[r²SCAN] cubic ordered Ba0.75Sr0.25O in Pm-3m: electron occupation of the 5p subshell per barium atom = 5.9, centroid of the occupied Ba 5p PDOS (E_VBM = 0) = -10.91 eV, electron occupation of the 2p subshell per oxygen atom = 5.4, centroid of the occupied O 2p PDOS (E_VBM = 0) = -1.08 eV
[r²SCAN] cubic Sn12Au4La in Im-3: electron occupation of the 5d subshell per lanthanum atom = 2.0, centre of gravity of the occupied La 5d states with respect to the Fermi energy = -2.36 eV, electron occupation of the 4f subshell per lanthanum atom = 0.2, centre of gravity of the occupied La 4f states with respect to the Fermi energy = -0.89 eV, electron occupation of the 5d subshell per gold atom = 9.5, centre of gravity of the occupied Au 5d states with respect to the Fermi energy = -5.54 eV